Simulation summary

Compound & Space group & Case & Method & ΔE$_f$ [eV] \\
\hline
Al$_2$NiCo & Imm2 & neutral Co vacancy ($\mathrm{V_{Co}}$) (site 1 of 3), 24-atom cell, from the pure elements & MACE-MPA-0 (machine-learned potential) & 1.0 \\